Computed values

When TaMo3S6Se2 (Pm, monoclinic) is calculated with LDA (remark: doubtful: it includes the strain energy of another functional's geometry), the E_f is -1.07 eV per atom.
We ran LDA on AgInCl4 (C2/m, monoclinic) (remark: doubtful: it includes the strain energy of another functional's geometry) and found that its E_f is -1.02 eV per atom.
When ordered NiSi0.125Ge0.875 (Pm, monoclinic) is calculated with SevenNet-0 (machine-learned potential), the E_f is -0.33 eV per atom.
We ran PBE+U on Na2CrMnO4 (C2/c, monoclinic) and found that its E_f is -2.11 eV per atom.
We ran r²SCAN on ordered Mg0.75Zn0.25O (C2/m, monoclinic) (remark: doubtful: it includes the strain energy of another functional's geometry) and found that its E_f is -2.67 eV per atom.
We ran PBEsol on HfSiO4 (F-43m) and found that its E_f is -3.09 eV per atom. In experiments on HfSiO4 (hafnon (zircon structure), I41/amd), the formation enthalpy is -2050.6 kJ/mol (298 K, drop solution calorimetry).
We ran PBE+D3(BJ) on InBP2 (R3, rhombohedral) and found that its E_f is 0.24 eV per atom.
We ran r²SCAN on RuNiSi4 (R-3m, rhombohedral) (remark: doubtful: it includes the strain energy of another functional's geometry) and found that its E_f is -0.32 eV per atom.
We ran PBE on La2NiZnO6 (R-3, rhombohedral) and found that its E_f is -2.24 eV per atom.
We ran PBE on InGa2P3 (Cc, monoclinic) (remark: doubtful: it includes the strain energy of another functional's geometry) and found that its E_f is -0.32 eV per atom.
We ran SevenNet-l3i5 (machine-learned potential) on Mg2Zn2OF6 (Pmmn, orthorhombic) and found that its E_f is -2.74 eV per atom.
We ran SevenNet-0 (machine-learned potential) on Si4C3Ge (R3m, rhombohedral) (remark: doubtful: it includes the strain energy of another functional's geometry) and found that its E_f is 0.02 eV per atom.